1. orthorhombic CuPtNi2Al2 (Amm2, no. 38), +0.8% [001] uniaxial strain: LDA density of states N(E) averaged over approximately E_F ± 0.2 eV 0.441 states/eV per atom
2. Ba4PtNi (C2/m), on the lattice of Ba4PtPd: BEEF-vdW density of states N(E) averaged over approximately E_F ± 0.2 eV 0.541 states/eV per atom